DFT results

Hf2CTe (R3m) by RPA@r2SCAN -> heat of formation -0.91 eV atom⁻¹
Ge4N4SO (Cm) by hybrid DFT (HSE06) (remark: doubtful) -> directionally averaged hole effective mass (harmonic mean) 2.167 m_0
HfMn4Zn (F-43m) by DFT (PBEsol) -> average volume per atom 12.5 A^3/atom
ordered Mo1.5W1.5Si (R32), 1/1 superlattice by PET-OMat-S (machine-learned potential) -> heat of formation -0.19 eV atom⁻¹
SrLaNO (R3m) by hybrid DFT (HSE06) -> heat of formation -2.09 eV atom⁻¹
post-perovskite CaIrO3 by hybrid DFT (HSE06) -> density of states within about 0.4 eV of the Fermi energy 0.129 states/eV per atom, maximum local spin moment 0.552 μB
HfGe (Pnma) by DFT (r2SCAN) -> average volume per atom 18.2 A^3/atom
ordered Ag2PbSe1.5S1.5 (Cm), 1/1 superlattice by AM05 -> density of states within about 0.4 eV of the Fermi energy 0.455 states/eV per atom
AuCd-type NbPt by PBEsol+DMFT -> maximum PM-phase persistent d-shell moment 0.181 μB, largest instantaneous d-shell moment m_inst 1.743 μB, effective mass enhancement 1.128
La2FeRuGe2 (P-4m2), 1/1 superlattice by MACE-MPA-0 (machine-learned potential) -> θD from elastic constants 253.0 K
RbNdS2 (R-3m) by LDA (VWN) -> maximum local spin moment 3.107 μB
TiFe4Zn (F-43m) by PBEsol+DMFT -> calculated band gap Eg 0.00 eV
Gd2VAsO8 (I-4m2), 1/1 superlattice by PBEsol+U -> maximum local spin moment 6.849 μB
Sc3Hf (P21/m) by DFT (r2SCAN) -> average nearest-neighbor distance around Hf (CN = 12) 3.209 Å
PbAt2, sheet, two stacked monolayers, same orientation, astatine above deeper-lying astatine by HISS+SOC -> conduction band minimum below the vacuum level 4.47 eV
IrSnS (P21/c) by PET-OMat-S (machine-learned potential) -> Voigt–Reuss–Hill shear modulus 79.90 GPa, modulus of elasticity (Hill average) 198.6 GPa, max. Γ phonon freq. (computed cell) 407.4 cm^-1, ν (Hill average) 0.243, vL (polycrystal) 4.884 km/s, transverse elastic wave velocity in the polycrystal 2.845 km/s
IrRhSi2 (Pmn21), 2/2 superlattice by SG4 -> calculated band gap Eg 0.00 eV
TiCdMg2 (P4/mmm) by SevenNet-0 (machine-learned potential) -> heat of formation 0.08 eV atom⁻¹
SrAgIn2Sn (I4mm) by PET-OMat-S (machine-learned potential) -> C44 19.16 GPa, ν (Hill average) 0.306, vL (polycrystal) 3.148 km/s, transverse elastic wave velocity in the polycrystal 1.665 km/s, θD from elastic constants 182.8 K
Ag4InGa (C2/m), 2 + 2 superlattice by MACE-MPA-0 (machine-learned potential) -> bulk modulus B0 65 GPa
half-Heusler YbPtSb by WC -> density of states within about 0.4 eV of the Fermi energy 5.299 states/eV per atom
Ti2Co2Ni2GaAl (P-4m2) by PBEsol+DMFT -> maximum PM-phase persistent d-shell moment 0.386 μB, largest instantaneous d-shell moment m_inst 1.590 μB, effective mass enhancement 1.520
perovskite-type RbNbO3 (Amm2) by mBJ (remark: doubtful) -> directionally averaged hole effective mass (harmonic mean) 2.041 m_0
Ni3GaTe2, sheet, 2L, θ = 180°, Te atop Ga by r2SCAN+D3(BJ) -> density of states within about 0.2 eV of the Fermi energy 0.588 states/eV per atom, adhesion energy between the two layers 0.534 J/m^2